Calculated properties

r²SCAN + Boltzmann transport with a constant mean free path predicts that L21 InZrNi₂ (at the r2SCAN equilibrium geometry) (remark: not checked against measurements) has a transverse Lorentz-force magnetoresistance Δρ/ρ (mean over three axes, B × MFP = 100 T nm) of 1.5 %, a transverse Lorentz-force magnetoresistance Δρ/ρ (mean over three axes, B × MFP = 1000 T nm) of 43 %, an orbital magnetoresistance with field parallel to current (average of three axes, B times mean free path = 100 T nm) of 1.1 % and an orbital magnetoresistance with field parallel to current (average of three axes, B times mean free path = 1000 T nm) of 17 %.
rev-vdW-DF2 predicts that an ordered monolayer of the thiol C12H10S (R-SH → RS* + H*, R = biphenyl-4-yl, H* on a surface anion) on unmodified HfO₂(-111) in the monoclinic phase (coverage 2.29 molecules nm⁻², 1 per surface cell) (remark: not checked against measurements) has a grafting energy per molecule from the vapour onto the ungrafted surface (favourable when negative) of -2.33 eV and an energy change per unit area on reaction of the gas with the uncoated surface (negative if energy is released) of -5.3 eV/nm².
r2SCAN meta-GGA predicts that Ta(W) in tungsten (No. 229) has a point-defect relaxation volume from a 216-site supercell calculation of 1.7 Å³, a shortest defect–W distance of 2.76 Å and a Bader charge of the Ta defect atom of 0.81 e.
rev-vdW-DF2//r²SCAN+rVV10 predicts that the ligand transfer F* + Sn(acac)2 → acac* + SnF(acac), which hands acac to a top Si atom (originally bonded to 3 N and 1 F) on β-Si₃N₄(0001) (θ_F = 6.0 nm⁻², θ_NH = 6.0 nm⁻²) (1.50 nm² surface cell) (remark: not checked against measurements) has an adsorption energy before reaction (negative if bound) of -0.60 eV, an energy of the adsorbed products relative to the separated reactants, before desorption of -0.13 eV and a reaction energy from the separated reactants to the separated products, in the surface's lowest form found of 0.35 eV.
r²SCAN ΔSCF on r²SCAN+rVV10 geometries predicts that an O atom (bonded to Mo) of intact adsorbed MoOCl4 on amorphous Al2O3 with 7.2 OH per nm² (coverage 0.90 per nm²) (remark: its lab check passed, but had no case like this; one small patch, and a learned potential made the glass; the surface is metastable, as it has a lower form) has an O 1s initial-state shift vs. the substrate line of 2.49 eV.
harmonic transition-state theory on optB88-vdW//rev-vdW-DF2 gives the reaction AlH(CH3)2Br* + TaBr4* → Ta(CH3)Br4* + AlH(CH3)Br* on Al-terminated Al3Ta(110) (remark: the same calculation in rev-vdW-DF2 missed its lab check on barriers; a lower path, on which other bonds change too, may exist; only an estimate, as no saddle converged) a 200 °C forward rate constant per site at unit coverages, log10(k/s⁻¹) of -11.7, a 300 °C forward rate constant per site at unit coverages, log10(k/s⁻¹) of -7.7, a 400 °C forward rate constant per site at unit coverages, log10(k/s⁻¹) of -4.8 and a log10 of the site-normalized backward rate constant in s⁻¹ at unit coverages, 300 °C of -0.7.
HSE06 hybrid DFT gives a vacancy of Be in wurtzite BeO (P63mc) (in its lowest form at each charge) (remark: not checked against measurements) a hydrostatic strain-induced shift in formation energy for charge state q = -2 at ΔV/V = -1.5%, with EF at the valence band maximum of 113 meV, a hydrostatic strain-induced shift in formation energy for charge state q = -2 at ΔV/V = +1.5%, with EF at the valence band maximum of -118 meV, a change in defect formation energy at -2% biaxial strain in the (001) plane for charge state -2, with the Fermi level at the VBM of 212 meV, a change in defect formation energy at +2% biaxial strain in the (001) plane for charge state -2, with the Fermi level at the VBM of -499 meV, a strain-induced shift in formation energy for the lowest-energy defect orientation, uniaxial stress along [100], -1% strain, q = -2, EF = E_VBM of 55 meV and a strain-induced shift in formation energy for the lowest-energy defect orientation, uniaxial stress along [100], +1% strain, q = -2, EF = E_VBM of -95 meV.
a collision-limit estimate on ωB97M-V//PBE0-D3(BJ) predicts that the gas-phase reaction BH(NMe2)2 → BH(NMe2) + NMe2 (remark: not checked against measurements) has a log10 of the upper-bound first-order rate constant (s⁻¹) in the high-pressure limit at 200 °C of -32.4, a log10 of the upper-bound first-order rate constant (s⁻¹) in the high-pressure limit at 300 °C of -23.2 and a log10 of the upper-bound first-order rate constant (s⁻¹) in the high-pressure limit at 400 °C of -16.8.
RPBE predicts that the Ge(Rh)–V(Rh) center in fcc rhodium (at the global minimum of its migration energy profile) (remark: the same calculation in PBEsol missed its lab check) has a defect relaxation volume of -4.4 Å³.
optB88-vdW//rev-vdW-DF2 gives the reaction Cu(hfac)2* → Cu(CF3C(O)CC(CF3)O)(hfac)* + H* on Al-terminated θ-CuAl2(001) precovered with 21.9 Cu per nm² (1.83 nm² cell, hfac: hexafluoroacetylacetonate) (remark: the same calculation in rev-vdW-DF2 missed its lab check on clean surfaces' barriers; the surface itself rearranges; counts from the reactant's rearranged layer; the layer is metastable) a saddle-point energy with respect to the gaseous reactant of -2.00 eV.
ωB97M-V/SMD//B3LYP-D4 gives the aqueous cleavage of the Si-C bond of Si(OH)3-CH2OH (a cluster model of a low-k film, as made or after a plasma) by acid hydrolysis with H3O⁺ (3 extra explicit H2O, [etchant] = 1 M, dissociative mechanism) (remark: this method missed its lab check; no saddle was found, so a constrained structure stands in for it; probably too high, as the hydronium must stay beside the bond) an electronic energy of the second transition state relative to the separated reactants (Si-O forms and H transfer) of 76.1 kJ/mol.
rev-vdW-DF2//r²SCAN+rVV10 gives the reaction O-H* + HfCp2Me2 → O-Hf(C5H5)Me2* + CpH (HfCp2Me2 = bis(cyclopentadienyl)dimethylhafnium) on TiN(111) surface with a full O monolayer at bulk-continuation N sites, one in three O present as O-H (0.93 nm² supercell) (remark: not checked against measurements) a reaction energy from the separated reactants to the adsorbed products of -1.28 eV, an overall energy change of reaction from isolated reactants to isolated products of -0.67 eV and a product desorption energy of 0.61 eV.
r²SCAN+rVV10 gives polar orthorhombic (Pca21) HfO₂ with Lu on 6.25% of the cation sites and Nb on 6.25% of the cation sites (0 GPa, Hf₂₈Lu₂Nb₂O₆₄ quasirandom supercell, single configuration) (remark: not checked against measurements) a mean high-frequency relative permittivity of 4.82.
r²SCAN with half a core hole predicts that an O atom (neighbours Ga at 1.83 Å (which has 4 O), Ga at 1.91 Å (5 O), Ga at 1.94 Å (5 O)) in Ga₂O₃ in the amorphous state (quenched structure 3, no defects, broadening of 1 eV, energy axis shifted so the ZnO peak matches experiment) (remark: not checked against measurements; a learned potential made the glass) has a cross section at the 1st of 3 maxima in the O K-edge NEXAFS spectrum of 1.30 Mb, a X-ray absorption cross-section σ at the 2nd of 3 O K-edge peaks of 0.78 Mb and a maximum cross-section of the 3rd of 3 peaks in the O K-edge absorption spectrum of 1.10 Mb.
HSE06 (relaxed in HSE06) predicts that interstitial O in amorphous In-Ga-Zn oxide (In:Ga:Zn = 2:3:1) (at a site where it rests at charge 0 as a peroxide ion, with O bonded to Ga at 2.11 Å, In at 2.20 Å, In at 2.54 Å, and O bonded to Ga at 2.16 Å, In at 2.17 Å, In at 2.48 Å, Fermi level at the conduction band minimum, against ½O2) (remark: a learned potential made the glass; not checked against measurements, and a related check on crystals missed; one site in one model; includes a lasting rearrangement of the glass) has a defect formation energy E^f[X^q] for q = -2 of -1.60 eV.
DFT-LDA predicts that an α-In2Se3-type monolayer of Ga2S3 at the transition state of uniform reversal with its dipole like the polar form's (the polar form is taken with its fourfold metal below and sixfold above, in an applied vertical field D/ε0, positive upward, atoms held fixed) (remark: not checked against measurements) has an energy difference from the polar phase in an applied field of -2 V/nm of 146.35 meV per 5-atom cell, an energy difference from the polar phase in an applied field of -1 V/nm of 137.06 meV per 5-atom cell, an energy difference from the polar phase in an applied field of -0.4 V/nm of 131.53 meV per 5-atom cell, an energy difference from the polar phase in an applied field of 0 V/nm of 127.86 meV per 5-atom cell, an energy difference from the polar phase in an applied field of 0.4 V/nm of 124.20 meV per 5-atom cell and an energy difference from the polar phase in an applied field of 1 V/nm of 118.74 meV per 5-atom cell.